Computed values

When the (111) surface of Gd2CuO4 (space group Cmce) (ending in half a plane of O over 2 Gd) is calculated with r²SCAN, the position of filled surface states above the valence band edge is 0.41 eV and the isotropic surface stress f (tensile positive) is 0.8 N/m.
When the (101) surface of GeS2 (space group I-42d) (ending in half a plane of S over S and Ge) is calculated with r²SCAN, the position of filled surface states above the valence band edge is 0.50 eV, the onset of empty surface states below the bulk CB edge is 0.29 eV and the isotropic surface stress f (tensile positive) is -0.5 N/m.
When xenotime TmPO<sub>4</sub> (101) (Tm termination above 2 O) is calculated with r²SCAN (remark: 4f levels left out), the position of filled surface states above the valence band edge is 0.40 eV, the onset of empty surface states below the bulk CB edge is 2.02 eV and the isotropic surface stress f (tensile positive) is 0.8 N/m.
When MoBaO<sub>4</sub> (101) (space group I4<sub>1</sub>/amd) (O termination above Mo, O and 2 O) is calculated with r²SCAN, the position of filled surface states above the valence band edge is 0.85 eV and the isotropic surface stress f (tensile positive) is 0.1 N/m.